Q: What does PET-OMat-S (machine-learned potential) give for Al substituting for Ge (4-fold site) in Ca2Pd4SnGe3 in C222 (1 in 9)?
A: The substitution energy E$_{sub}$ is -0.45 eV.

Task: estimate the GGA-PBEsol result for Co substituting for Cu (site 2 of 2) in Cu3SiTe4 in I-42m (1 in 12).
Answer: substitution energy E$_{sub}$ 0.60 eV

Q: What does TM give for a Cd-on-Zn substitution in monoclinic ordered Mg$_{0.6}$Zn$_{0.4}$ in C2/m, no. 12 (1 of 12 replaced) (remark: doubtful: it includes the strain energy of another functional's geometry)?
A: The substitution energy E$_{sub}$ is 0.11 eV.

Task: estimate the HSE result for Cu substituting for Pt in PtZn3 in Pm-3m (1 in 8) (remark: doubtful).
Answer: substitution energy E$_{sub}$ 1.60 eV

Q: What does MACE-MPA-0 (machine-learned potential) give for a Na-on-Ba substitution in orthorhombic barium scandium copper telluride (BaScCuTe$_3$) in Cmcm, no. 63 (1 of 6 replaced)?
A: The substitution energy E$_{sub}$ is 1.75 eV.

Q: What does r²SCAN give for a Si-on-Mo substitution in monoclinic MoAl$_5$ intermetallic in C2/c, no. 15 (1 of 6 replaced)?
A: The substitution energy E$_{sub}$ is 3.65 eV.

Q: What does LDA give for a Hf-on-Zr substitution in cubic barium scandium zirconium oxide (Ba$_2$ScZrO$_6$) in Fm-3m, no. 225 (1 of 4 replaced) (remark: doubtful: it includes the strain energy of another functional's geometry)?
A: The substitution energy E$_{sub}$ is -0.50 eV.

Q: What does MS0 give for a Mo-on-Cd substitution in cinnabar-phase cadmium telluride (1 of 12 replaced) (remark: doubtful: it includes the strain energy of another functional's geometry)?
A: The substitution energy E$_{sub}$ is 2.66 eV.

Q: What does LDA give for Zr substituting for La (9-fold site) in La8As5P in I-4 (1 in 16) (remark: doubtful: it includes the strain energy of another functional's geometry)?
A: The substitution energy E$_{sub}$ is 1.01 eV.

Q: What does HSE give for an Ag-on-Zn substitution in ilmenite-type zinc metatitanate (1 of 8 replaced) (remark: doubtful: it includes the strain energy of another functional's geometry)?
A: The substitution energy E$_{sub}$ is 4.17 eV.

Task: estimate the SevenNet-l3i5 (machine-learned potential) result for a Ta-on-Mg substitution in orthorhombic magnesium copper oxide (MgCu$_2$O$_3$) in Pmmn, no. 59 (1 of 8 replaced).
Answer: substitution energy E$_{sub}$ -1.49 eV

Task: estimate the rVV10 result for a Se-on-Cl substitution in monoclinic ZrCl$_2$I$_2$ in P2/c, no. 13 (1 of 12 replaced).
Answer: substitution energy E$_{sub}$ 2.41 eV

Q: What does HSE give for Sn substituting for As in Sc4PAsSb2 in P2/m (1 in 4) (remark: doubtful: it includes the strain energy of another functional's geometry)?
A: The substitution energy E$_{sub}$ is 2.56 eV.

Task: estimate the r2SCAN+D3(BJ)-ATM result for an In-on-Al substitution (site 2 of 2) in rhombohedral gallium aluminum arsenide (Ga$_2$AlAs$_3$) in R3, no. 146 (1 of 4 replaced).
Answer: substitution energy E$_{sub}$ 0.58 eV

Q: What does rVV10 give for a Cl-on-Se substitution (site 1 of 3) in monoclinic arsenic selenide in P2$_1$/c, no. 14 (1 of 24 replaced)?
A: The substitution energy E$_{sub}$ is -0.02 eV.

Task: estimate the HSE result for Se substituting for P (next to 3 Ti and 3 V) in TiV3C2P2 in P3m1 (1 in 8).
Answer: substitution energy E$_{sub}$ 0.59 eV

Task: estimate the GGA-PBEsol result for an As-on-Al substitution in L21 AlCo$_2$Ta (1 of 8 replaced).
Answer: substitution energy E$_{sub}$ 1.54 eV

Task: estimate the r²SCAN result for a Se-on-P substitution in tetragonal GaBP$_2$ in P-4m2, no. 115 (1 of 16 replaced).
Answer: substitution energy E$_{sub}$ 1.26 eV

Q: What does AM05 give for a Te-on-Se substitution (3-fold site) in tetragonal molybdenum gallium selenide (Mo$_4$GaSe$_8$) in I-4m2, no. 119 (1 of 16 replaced) (remark: doubtful: it includes the strain energy of another functional's geometry)?
A: The substitution energy E$_{sub}$ is 0.95 eV.

Task: estimate the r²SCAN result for a vanadium-on-Ti substitution (8-fold site) in hexagonal titanium germanide (Ti$_5$Ge$_3$) in P6$_3$/mcm, no. 193 (1 of 20 replaced).
Answer: substitution energy E$_{sub}$ 0.32 eV

Task: estimate the HSE result for a Cd-on-In substitution (site 2 of 4) in tetragonal In$_7$AsSb$_6$ in I-4m2, no. 119 (1 of 14 replaced) (remark: doubtful: it includes the strain energy of another functional's geometry).
Answer: substitution energy E$_{sub}$ 0.73 eV

Q: What does r2SCAN+SOC give for an Y-on-Sc substitution in tetragonal lanthanum scandium phosphide (LaScP) in I4/mmm, no. 139 (1 of 10 replaced) (remark: doubtful: it includes the strain energy of another functional's geometry)?
A: The substitution energy E$_{sub}$ is 0.37 eV.

Q: What does GGA-PBEsol give for a Mo-on-Nb substitution in monoclinic TiNbWAl$_9$ intermetallic in Cm, no. 8 (1 of 5 replaced)?
A: The substitution energy E$_{sub}$ is 0.53 eV.

Q: What does TM give for a W-on-Ta substitution in Cu3Au-type Ir$_3$Ta (1 of 8 replaced) (remark: doubtful: it includes the strain energy of another functional's geometry)?
A: The substitution energy E$_{sub}$ is 1.52 eV.